Simulation summary

We ran r²SCAN with half a core hole on an O atom (neighbours In at 2.09 Å (which has 5 O), In at 2.10 Å (5 O), In at 2.14 Å (5 O); 2.63 Å from the defect) at an O vacancy (charge +2; the missing O was bonded to 2 In and 2 Zn; nearest metals Zn at 2.2 Å, In at 2.4 Å, In at 2.4 Å, Ga at 3.0 Å and Zn at 3.5 Å) in glassy InGaZnO4 (spectral broadening 1 eV, measured ZnO peak used as the energy calibration standard) (remark: such values missed their lab check; a learned potential made the glass; includes a lasting rearrangement of the glass) and found that its onset energy of the oxygen K-edge NEXAFS spectrum at the 0.25 Mb level is 530.65 eV, its O K-edge absorption centroid position in the 528–548 eV window is 538.30 eV, its O K-edge NEXAFS peak position (1st of 3) is 532.8 eV, its absorption peak position E_peak at the O K edge (peak 2 of 3) is 535.8 eV and its energy of the 3rd of 3 peaks in the O K-edge XAS spectrum is 538.2 eV.